Q: What does r2SCAN+U+rVV10 give for monoclinic VAuCl6 (P2_1/c)?
A: The net spin moment is 0.00 μB/atom.

Q: What does r2SCAN+U give for triclinic V2Fe4CdO12 (P1)?
A: The mass density is 4.50 g cm⁻³ and the E_hull (compound itself excluded from the hull) is 73 meV per atom.

Q: What does DFT-r2SCAN give for hexagonal Ca2BaO3 (P6_3/mmc)?
A: The mass density is 4.64 g cm⁻³, the E_hull (compound itself excluded from the hull) is 64 meV per atom and the cohesion energy is 5.46 eV per atom.

Q: What does DFT-r2SCAN give for orthorhombic Ni3Cr3V (Amm2)?
A: The E_form is -0.01 eV per atom.